Simulation summary

monoclinic zirconium(IV) oxide (P21/c), gallium-on-zirconium substitution (GaZr), charge +2, spin 3/2, about C1 symmetry, nucleus: Zr with 7 O at 2.02 to 2.29 Å, 2.29 Å from the atom with the most spin / DD-PBE0 on HSE06 geometries (remark: a lower, rearranged state exists; the isotropic part lacks core polarization) / axial ⁹¹Zr hyperfine coupling b (A∥ = a + 2b): -0.30 MHz